First-principles data

When the reaction Ru(chd)(CO)3* → Ru(chd)(CO)2* + CO* on Ru(10-15) precovered with 1.2 chd per nm² (1.69 nm² cell, chd: 1,3-cyclohexadiene) is calculated with harmonic transition-state theory on optB88-vdW//rev-vdW-DF2 (remark: the same calculation in rev-vdW-DF2 missed its lab check on clean surfaces' barriers; may be too fast, as any rise to the separated fragments isn't counted), the decadic logarithm of the reactive sticking coefficient at 300 °C in the absence of blocking by the layer is 0.0. When HCOOH* dissociation to COOH* and H* on the Ir(111) surface at a Cp precoverage of 1.9 nm⁻² (1.61 nm² cell) is calculated with harmonic transition-state theory on RPBE//rev-vdW-DF2 (remark: the layer has a lower arrangement that the search missed; any barrier to entering the layer is left out), the decadic logarithm of the reactive sticking coefficient at 300 °C in the absence of blocking by the layer is -8.7.